Simulation summary

Compound & Symmetry & Case & Method & Remark & Change in the relaxed work of separation per Be atom (its segregation energy from the crystal to the new surface, negative if it embrittles) [eV] & Relative change in the relaxed work of separation (from the pure crystal's) [%] \\
\hline
copper & Fm-3m, no. 225 & (100) cleavage through a layer of substitutional Be on Cu sites, Be areal density 3.92 nm⁻², i.e. 1 per 4 in-plane primitive cells, uncharged cell, interlayer spacing 1.79 Å at the cut & RPBE on rescaled r2SCAN geometries & the same calculation in r2SCAN missed its lab check & 0.16 & 3.7 \\